Computed values

With PBE0-D3(BJ)//ωB97X-D3(BJ), we obtain for gaseous MnCp(CO)(SMe2) (name: carbonyl(cyclopentadienyl)(dimethyl sulfide)manganese) an E_elec(S = 2) − E_elec(S = 1) of 0.24 eV.